When an isolated pair of neutral He and Zr atoms (lowest electronic state found, spin-unrestricted) is calculated with scalar-relativistic MP2 (remark: unlike r2SCAN's), the net number of unpaired spins (1.5 Å apart) is 2, the net number of unpaired spins (1.6 Å apart) is 2, the net number of unpaired spins (1.8 Å apart) is 2, the net number of unpaired spins (2 Å apart) is 2, the net number of unpaired spins (2.2 Å apart) is 2 and the net number of unpaired spins (2.4 Å apart) is 2. We ran scalar-relativistic MP2 on a pair of neutral Ti and Kr atoms in vacuum (most stable electronic state found within the spin-unrestricted approach) (remark: unlike r2SCAN's) and found that its net number of unpaired spins (1 Å apart) is 0.00, its net number of unpaired spins (1.2 Å apart) is 2, its net number of unpaired spins (1.3 Å apart) is 2, its net number of unpaired spins (1.4 Å apart) is 2, its net number of unpaired spins (2 Å apart) is 2 and its net number of unpaired spins (2.2 Å apart) is 2. When a pair of neutral Mg and Pt atoms in vacuum (most stable electronic state found within the spin-unrestricted approach) is calculated with scalar-relativistic r2SCAN, the net number of unpaired spins (0.25 Å apart) is 0.00, the net number of unpaired spins (0.3 Å apart) is 2, the net number of unpaired spins (0.35 Å apart) is 2, the net number of unpaired spins (0.4 Å apart) is 2, the net number of unpaired spins (0.45 Å apart) is 0.00 and the net number of unpaired spins (0.5 Å apart) is 2. When a pair of neutral Ag and Pt atoms in vacuum (most stable electronic state found within the spin-unrestricted approach) is calculated with scalar-relativistic r2SCAN, the net number of unpaired spins (2.2 Å apart) is 1 and the net number of unpaired spins (2.4 Å apart) is 1.